First-principles data

With DFT (r2SCAN), we obtain for the calcium silver nickel nitride Ca$_{2}$AgNiN$_{2}$ in Pmmm a formation enthalpy of -0.58 eV/atom. With DFT (r2SCAN), we obtain for the Ba-Mg-In compound BaMgIn in C2/m a formation enthalpy of -0.40 eV/atom. Calculations on the Y-Co-Al compound Y$_{2}$Co$_{3}$Al$_{9}$ in C2/c with DFT (r2SCAN) yield a formation enthalpy of -0.53 eV/atom. Calculations on the Nb-W-Mo compound NbWMo$_{6}$ in P4/mmm with DFT (r2SCAN) yield a formation enthalpy of -0.05 eV/atom. With DFT (r2SCAN), we obtain for Rb$_{2}$Ga$_{2}$Si$_{3}$O$_{10}$ in C2 a formation enthalpy of -2.65 eV/atom. Calculations on Sc$_{6}$AsTe$_{3}$Se$_{2}$ in C2/m with DFT (r2SCAN) yield a formation enthalpy of -1.55 eV/atom. Calculations on AgHg(SO$_{4}$)$_{2}$ in C2/m with DFT (r2SCAN) yield a formation enthalpy of -1.05 eV/atom. Calculations on YPd3Zn9 in C2/m with DFT (r2SCAN) yield a formation enthalpy of -0.41 eV/atom. With DFT (r2SCAN), we obtain for Zr$_{5}$Si$_{3}$S in P6$_{3}$/mcm a formation enthalpy of -1.11 eV/atom. Calculations on the cobalt tin boride Co$_{3}$SnB in Pm$\bar{3}$m with DFT (r2SCAN) yield a formation enthalpy of 0.02 eV/atom. With DFT (r2SCAN), we obtain for Pb$_{3}$Ga$_{3}$Ge$_{2}$SbO$_{14}$ in P321 a formation enthalpy of -1.78 eV/atom. With r2SCAN+U, we obtain for the copper manganese fluoride Cu$_{5}$MnF$_{12}$ in C2/m a formation enthalpy of -2.02 eV/atom.